Computed values

compound & system & theory & result \\
\hline
the first transition state in the aqueous cleavage of the Si-C bond of Si(OH)2F-CH2SiH3 (a cluster model of SiC or SiCO) by F⁻ with NH4⁺ & 3 further explicit waters, etchant at 1 mol/L, its parts already together, associative path; at this point: Si-F forms & ωB97M-V/SMD//B3LYP-D4 & WBI of the Si–C bond to the leaving group 0.76; intrinsic atomic orbital partial charge on the central silicon atom 1.86 e; charge of the departing C atom in the intrinsic atomic orbital basis -1.13 e; Wiberg index for the partially formed Si-F bond 0.20 \\
second transition state in the aqueous cleavage of the Si-C bond of SiF3-C≡CH (a cluster model of a low-k film, as made or after a plasma) by water & 3 further explicit waters, in pure water, associative path; at this point: H transfer & ωB97M-V/SMD//B3LYP-D4 & WBI of the Si–C bond to the leaving group 0.72; intrinsic atomic orbital partial charge on the central silicon atom 1.94 e; charge of the departing C atom in the intrinsic atomic orbital basis -0.49 e \\